According to SCAN+rVV10, orthorhombic C₁₀H₆As₄S₄ [Fmmm] has a calculated Eg (direct) of 0.291 eV. According to mBJ, tetragonal Y₂SiCrO₈ [I-4] (6 GPa) has a calculated Eg (direct) of 1.247 eV. According to HSE06+D3, triclinic C₄H₈N₂O₂Se [P-1] has a calculated Eg (direct) of 3.523 eV. At the HSE06 level, tetragonal SrO₂ [I4/mmm] (9 GPa) shows a calculated Eg (direct) of 4.532 eV and a hole effective mass (harmonic mean over directions) of 2.179 m0. According to HSE06, tetragonal AgAlSiO₄ [I-4] has a calculated Eg (direct) of 3.270 eV. At the HSE06@PBE level, scheelite-type BaWO4 [I41/a] (-2.25% biaxial strain in the (001) plane, other dimensions held) shows a calculated Eg (direct) of 6.587 eV. According to HISS, orthorhombic C₂N₂S₂Se [Pnma] ((001) plane strained biaxially by +3.6%) has a calculated Eg (direct) of 3.895 eV and a hole effective mass (harmonic mean over directions) of 2.312 m0. At the WC level, tetragonal ordered In₀.₅Al₀.₅Se [I-42d] shows a calculated Eg (direct) of 1.668 eV.